Calculated properties

| formula | space group | system | theory | result |
|---|---|---|---|---|
| B-Nb₂O₅ | - | phosphorus substitutional on oxygen, 4e Wyckoff site, 2 Nb neighbours, mean distance 1.93 Å | r2SCAN | Bader charge of the P atom (defect charge +7) 3.91 e; Bader charge of the P atom (defect charge +5) 2.41 e; Bader charge of the P atom (defect charge -1) -0.81 e |
| GaN | P6₃mc | substitutional Sn on the Ga site at a pure-screw threading dislocation (b = c), [0001] Burgers vector, [0001] line, energetically preferred core among those found, defect–defect distance along the line 10.4 Å | r2SCAN | distance from Sn to its nearest atom (at the core, charge +1) 2.08 Å; Löwdin charge of Sn (at the core, charge +1) 1.34 e; distance of its best site from the core's centre (charge +1) 2.3 Å; excess Voronoi volume of its best site in the clean core (charge +1) 4.3 % |